DFT results

Task: estimate the r²SCAN result for Tl2HSeBr (P2_1/m, monoclinic) (remark: doubtful: two programs disagree under PBEsol).
Answer: lattice constant b 4.834 Å

Task: estimate the r²SCAN result for ordered AlAs0.6Sb0.4 (Imm2, orthorhombic) (remark: doubtful: two programs disagree under PBEsol).
Answer: lattice constant b 20.83 Å

Task: estimate the r2SCAN+D3(BJ) result for CuF2 (Cmce, orthorhombic) (remark: doubtful: two programs disagree under rVV10).
Answer: lattice constant b 5.567 Å

Q: What does HSE give for TeO2 (Fdd2, orthorhombic)?
A: The lattice constant b is 10.34 Å, the lattice constant c is 4.556 Å, the density is 5.453 g/cm³, the mean distance to the nearest neighbour is 1.871 Å, the shortest distance from Te to its first shell of neighbours is 1.871 Å and the longest distance from Te to its first shell of neighbours is 2.113 Å.
In the lab, TeO2 (α (paratellurite), P41212) shows a density of 6 g/cm³ (single crystal).